Within PBEsol, hexagonal IrCo3 (P-6m2, #187) (biaxially strained by -2% in the (0001) plane) is found to have an average DOS within approximately ±0.2 eV of the Fermi level of 1.197 states/eV per atom, an average band velocity magnitude at EF of 2.729 10⁵ m/s, a spin polarization near the Fermi level of -3.90 %, a largest single-site spin moment (m_max) of 1.642 μB, an energy relative to the unstrained structure of 18.45 meV per atom and a mean in-plane stress (negative in compression) of -13.21 GPa.
tetragonal Cs2SnClI5 (I4mm, #107) was studied in PET-OMat-S (machine-learned potential), where its V/N equals 47.3 Å3/atom.
As measured, unstrained GeO2 (rutile, P42/mnm) has a band gap of 4.68 eV. Within LDA, tetragonal GeO2 (I-4m2, #119) (+2% biaxial strain in (100), no Poisson relaxation) is found to have a calculated energy gap of 4.08 eV.
orthorhombic InBAsP (Pmm2, #25) was studied in PBEsol, where its minimum optical phonon frequency ω_min at the Γ point (imaginary modes negative) equals 89.47 cm⁻¹.
Within r2SCAN, monoclinic GaAl2BN4 (Pm, #6) is found to have a calculated Eg^dir of 4.213 eV.
Within r2SCAN, monoclinic K6Si2O7 (P21/c, #14) (remark: doubtful) is found to have a direction-averaged hole mass mh (harmonic mean) of 7.705 m_0.
rhombohedral Bi3GaO6 (R3, #146) was studied in r2SCAN (remark: doubtful), where its direction-averaged hole mass mh (harmonic mean) equals 1.143 m_0.
Within PBE, trigonal AgCuSn (P3m1, #156) (remark: doubtful) is found to have an average band velocity magnitude at EF of 9.669 10⁵ m/s.
Within PBE, orthorhombic HfNiSi2 (Pmn21, #31) (ε_[100] = +0.75%, uniaxial) is found to have a V/N of 14.3 Å3/atom.
Within PBEsol, cubic ordered Cs0.5Li0.5TaO3 (Fm-3m, #225) is found to have an electron effective mass of 0.40 m_0.
rhombohedral GaAlS3 (R-3c, #167) was studied in PBEsol, where its density equals 3.536 g/cc, its mean nearest-neighbour (NN) spacing equals 2.258 Å, its unit cell dimension a equals 6.117 Å, its c equals 16.77 Å and its mean bond length between the S site and its 3 nearest neighbours equals 2.342 Å.
monoclinic ordered Mg0.375Cd0.125Zn0.5S (Pm, #6) was studied in PBE, where its V/N equals 22.0 Å3/atom.